[r2SCAN meta-GGA] MnMoY2Si2C (Cm): elastic constant (C11) = 234 GPa, elastic constant (C12) = 81.3 GPa, elastic constant (C13) = 56.1 GPa, elastic constant (C22) = 160 GPa, elastic constant (C23) = 92.6 GPa, elastic constant (C33) = 203 GPa
[r2SCAN meta-GGA] Ni3PtN (Pm-3m): elastic constant (C11) = 385 GPa, elastic constant (C12) = 165 GPa, elastic constant (C44) = 66.5 GPa